Calculated properties

When HfTiLi2 (P4mm) is calculated with DFT-HSE06 (remark: doubtful: it includes the strain energy of another functional's geometry), the E_form is 0.13 eV/atom. We ran r2SCAN+rVV10 on SnGe9 (#8) and found that its E_form is 0.02 eV/atom. When Au2BaSb2 (#11) is calculated with DFT (LDA), the E_form is -0.62 eV/atom. When Pd2AsTe (#187) is calculated with DFT-HSE06, the E_form is -0.40 eV/atom. We ran PET-OMAD-S (machine-learned potential) on TaWMoRu (F-43m) and found that its E_form is -0.10 eV/atom. When BaRhGa3 (I4mm) is calculated with DFT-PBEsol, the E_form is -0.51 eV/atom. When Na2Bi2O2SSe (P4mm) is calculated with r2SCAN+D3(BJ), the E_form is -1.10 eV/atom. When Ru2BaKO6 (#47) is calculated with MACE-MPA-0 (machine-learned potential), the E_form is -1.59 eV/atom.